Computed values

| crystal | space group | system | functional | remark | result |
|---|---|---|---|---|---|
| ZnPbSeTe | #156 | 2D sheet, 2-layer-thick film | HSEsol | doubtful | electron affinity 4.7 eV |
| Mo3TaCN3 | #156 | silicon on the carbon site (SiC), 1 in every 4 substituted | GGA-PBEsol | doubtful: the average over energy may be far from the value at the Fermi level itself, and can even change the other way | density of states within about 0.4 eV of the Fermi level 0.333 states/eV per atom |
| LiK5As2 | #166 | - | WC | - | volume 32 Å³/atom |
| RuV3CN | #5 | - | GGA-PBEsol | doubtful: the average over energy may be far from the value at the Fermi level itself, and can even change the other way | density of states within about 0.4 eV of the Fermi level 0.682 states/eV per atom |
| InLi2RbCl6 | #148 | neutral chlorine vacancy (VCl), 30 atoms per supercell | HSE | - | computed widest gap near the Fermi level 2.743 eV; computed gap between filled and empty levels 1.409 eV; net spin moment of the cell 1 μB; largest spin moment on one atom 0.305 μB |
| SrBe2P2 | I4/mmm | (101) surface, 10.5 Å film | LAK | doubtful: it includes the strain energy of another functional's geometry | surface energy 0.7 J/m2 |
| GaCsH4 | #62 | neutral gallium vacancy (VGa), 48 atoms per supercell | HSE | - | computed widest gap near the Fermi level 5.024 eV; computed gap between filled and empty levels 0.618 eV; net spin moment of the cell 1 μB; largest spin moment on one atom 0.012 μB |
| CoLa4Te2(100) surface | #139 | film 12.1 angstroms in thickness | WC | - | work function 2.0 eV |
| CuNb3 | #223 | - | r2SCAN+SOC | - | density of states within about 0.4 eV of the Fermi level 1.118 states/eV per atom |
| MgCs2Cl4 | #139 | - | rev-vdW-DF2 | doubtful: it includes the strain energy of another functional's geometry | energy of formation -2.2 eV/atom |
| SrNbO3 | Pnma | (001) surface, 8.5 Å film | r²SCAN | - | work function 2.8 eV |
| BaCuSi | P213 | - | r2SCAN+D3(BJ)-ATM | - | density of states within about 0.4 eV of the Fermi level 0.535 states/eV per atom |